First-principles data

intermetallic K2SrIn7 (Cmcm), (001) surface, terminated by K over In | r2SCAN meta-GGA | workfunction 2.61 eV
Mn2Ge (manganese germanide) (P63/mmc), (10-10) surface, terminated by a half layer of MnGe over MnGe and 2 Mn | r2SCAN meta-GGA | workfunction 4.27 eV
intermetallic HoCu4In (F-43m), (110) surface, terminated by 2 Cu over HoCu2In | r2SCAN meta-GGA | workfunction 4.33 eV
Sc2SeS (R3m), (0001) surface, terminated by Sc over S | r2SCAN meta-GGA | workfunction 4.03 eV
intermetallic Ca8In3 (P-1), (001) surface, terminated by 3 Ca over In | r2SCAN meta-GGA | workfunction 2.69 eV
intermetallic Zr5Ni4Al (P4/m), (201) surface, terminated by 2 Ni over Zr | r2SCAN meta-GGA | workfunction 3.84 eV
Ba2TmCu3O6 (barium thulium copper oxide) (P4/mmm), (102) surface, terminated by O (out of CuO) over Tm | r2SCAN meta-GGA | workfunction 4.38 eV
Mg2TiIr5B2 (magnesium titanium iridium boride) (P4/mbm), (210) surface, terminated by Mg over Ir2B2 | r2SCAN meta-GGA | workfunction 4.23 eV